Calculated properties

## 2H-NaTaS<sub>2</sub>
r²SCAN results
volume per atom: 18.1 Å3/atom

## tetragonal BaSc<sub>31</sub>Se<sub>32</sub> (P4/mmm, #123)
r²SCAN results
volume per atom: 20.8 Å3/atom

## triclinic Cd<sub>15</sub>Be<sub>4</sub>InS<sub>20</sub> (P1, #1)
r2SCANh results
volume per atom: 22.7 Å3/atom

## Lu2N (P-6m2)
r²SCAN results
volume per atom: 18.4 Å3/atom

## Be4SeS3 (P-43m)
r2SCAN+rVV10 results
volume per atom: 15.0 Å3/atom

## cubic Cs₂ScInF₆ (Fm3̄m)
r²SCAN results
volume per atom: 20.2 Å3/atom

## orthorhombic Cs<sub>2</sub>AgNbTe<sub>4</sub> (Fddd, #70)
r2SCAN+rVV10 results
volume per atom: 40.3 Å3/atom

## tetragonal Si<sub>29</sub>S (I-4, #82)
r²SCAN results
volume per atom: 20.1 Å3/atom